crystal; symmetry; theory; result
SrIn2O4; Pnma; r2SCAN+rVV10; "maximum acousto-optic figure of merit M_2 for longitudinal waves 1.66 10⁻¹⁵ s³/kg; highest value of the Brillouin figure n⁷p²/(ρv) 34.4 10⁻⁹ m² s/kg; pressure coefficient of the mean refractive index -2.42 10⁻³ per GPa; highest photoelastic stress coefficient 2.90 per TPa"
zinc-blende BP; F-43m; r2SCAN+rVV10; "maximum acousto-optic figure of merit M_2 for longitudinal waves 3.07 10⁻¹⁵ s³/kg; highest value of the Brillouin figure n⁷p²/(ρv) 197.1 10⁻⁹ m² s/kg; pressure coefficient of the mean refractive index -0.52 10⁻³ per GPa; highest photoelastic stress coefficient 8.70 per TPa"
MgZn3S4; P-43m; r2SCAN+rVV10; "maximum acousto-optic figure of merit M_2 for longitudinal waves 0.98 10⁻¹⁵ s³/kg; highest value of the Brillouin figure n⁷p²/(ρv) 49.0 10⁻⁹ m² s/kg; pressure coefficient of the mean refractive index 0.83 10⁻³ per GPa; highest photoelastic stress coefficient 16.91 per TPa"
Be2GeSiN4; No. 82; r2SCAN+rVV10; "maximum acousto-optic figure of merit M_2 for longitudinal waves 0.56 10⁻¹⁵ s³/kg; highest value of the Brillouin figure n⁷p²/(ρv) 12.7 10⁻⁹ m² s/kg; pressure coefficient of the mean refractive index -1.19 10⁻³ per GPa; highest photoelastic stress coefficient 2.50 per TPa"
YSc3O6; Ia-3; r2SCAN+rVV10; "maximum acousto-optic figure of merit M_2 for longitudinal waves 0.41 10⁻¹⁵ s³/kg; highest value of the Brillouin figure n⁷p²/(ρv) 25.3 10⁻⁹ m² s/kg; pressure coefficient of the mean refractive index 0.29 10⁻³ per GPa; highest photoelastic stress coefficient 5.67 per TPa"
CuGeON; No. 26; r2SCAN+rVV10; "maximum acousto-optic figure of merit M_2 for longitudinal waves 21.82 10⁻¹⁵ s³/kg; highest value of the Brillouin figure n⁷p²/(ρv) 381 10⁻⁹ m² s/kg; pressure coefficient of the mean refractive index 9.10 10⁻³ per GPa; highest photoelastic stress coefficient 15 per TPa"
ZnBiO2Cl; No. 11; r2SCAN+rVV10; "maximum acousto-optic figure of merit M_2 for longitudinal waves 66.54 10⁻¹⁵ s³/kg; highest value of the Brillouin figure n⁷p²/(ρv) 611 10⁻⁹ m² s/kg; pressure coefficient of the mean refractive index 41.27 10⁻³ per GPa; highest photoelastic stress coefficient 43.63 per TPa"
chalcopyrite MgSiAs2; -; r2SCAN+rVV10; "maximum acousto-optic figure of merit M_2 for longitudinal waves 17.31 10⁻¹⁵ s³/kg; highest value of the Brillouin figure n⁷p²/(ρv) 95.3 10⁻⁹ m² s/kg; pressure coefficient of the mean refractive index -8.10 10⁻³ per GPa; highest photoelastic stress coefficient 40.5 per TPa"
MgCu2SiSe4; No. 31; r2SCAN+rVV10; "maximum acousto-optic figure of merit M_2 for longitudinal waves 6.85 10⁻¹⁵ s³/kg; highest value of the Brillouin figure n⁷p²/(ρv) 138.7 10⁻⁹ m² s/kg; pressure coefficient of the mean refractive index -0.32 10⁻³ per GPa; highest photoelastic stress coefficient 26.7 per TPa"
Nb3Bi7Ba10O30; No. 2; r2SCAN+rVV10; "maximum acousto-optic figure of merit M_2 for longitudinal waves 12.76 10⁻¹⁵ s³/kg; highest value of the Brillouin figure n⁷p²/(ρv) 894 10⁻⁹ m² s/kg; pressure coefficient of the mean refractive index -1.50 10⁻³ per GPa"
ordered inverse spinel TiZn2O4; -; r2SCAN+rVV10; "maximum acousto-optic figure of merit M_2 for longitudinal waves 0.89 10⁻¹⁵ s³/kg; highest value of the Brillouin figure n⁷p²/(ρv) 81.5 10⁻⁹ m² s/kg; pressure coefficient of the mean refractive index -0.05 10⁻³ per GPa; highest photoelastic stress coefficient 7.60 per TPa"
CdBaAsF; No. 129; r2SCAN+rVV10; "maximum acousto-optic figure of merit M_2 for longitudinal waves 21.37 10⁻¹⁵ s³/kg; pressure coefficient of the mean refractive index -0.77 10⁻³ per GPa; highest photoelastic stress coefficient 23.36 per TPa"
TbTiO3F; C2/m; r²SCAN; "maximum acousto-optic figure of merit M_2 for longitudinal waves 5.55 10⁻¹⁵ s³/kg; highest value of the Brillouin figure n⁷p²/(ρv) 153.8 10⁻⁹ m² s/kg; pressure coefficient of the mean refractive index 5.57 10⁻³ per GPa; highest photoelastic stress coefficient 9.71 per TPa"
SrN6; No. 70; r2SCAN+rVV10; "maximum acousto-optic figure of merit M_2 for longitudinal waves 14.37 10⁻¹⁵ s³/kg; highest value of the Brillouin figure n⁷p²/(ρv) 721 10⁻⁹ m² s/kg; pressure coefficient of the mean refractive index 13.50 10⁻³ per GPa; highest photoelastic stress coefficient 25.45 per TPa"
NbBi3O7; No. 2; r2SCAN+rVV10; "maximum acousto-optic figure of merit M_2 for longitudinal waves 32.30 10⁻¹⁵ s³/kg; highest value of the Brillouin figure n⁷p²/(ρv) 639.5 10⁻⁹ m² s/kg; pressure coefficient of the mean refractive index 17.40 10⁻³ per GPa; highest photoelastic stress coefficient 12.12 per TPa"
Cu2BaGeSe4; No. 152; r2SCAN+rVV10; "maximum acousto-optic figure of merit M_2 for longitudinal waves 31.61 10⁻¹⁵ s³/kg; highest value of the Brillouin figure n⁷p²/(ρv) 64.1 10⁻⁹ m² s/kg; pressure coefficient of the mean refractive index -9.82 10⁻³ per GPa; highest photoelastic stress coefficient 33.6 per TPa"